Calculated properties

| crystal | space group | case | functional | calculated smallest direct gap [eV] |
|---|---|---|---|---|
| AgScSe<sub>2</sub> | P2<sub>1</sub>2<sub>1</sub>2<sub>1</sub>, No. 19 | (001) face, 19.6-Å-thick slab | HSE12s | 1.861 |
| Zr3SSe5 | P31m | - | HSEsol | 1.876 |
| HgNaCsF<sub>6</sub> | P312, No. 149 | (11-20) face, 5.9-Å-thick slab | hybrid DFT (HSE06) | 0.187 |
| Zr2TiGeO8 | Imm2 | - | HISS | 4.632 |